Computed values

FeLiKRbF<sub>6</sub> [F-43m]; PBEsol, Reuss's bound at 300 K; PBEsol Reuss bulk modulus K<sub>R</sub> at 300 K 38.6 GPa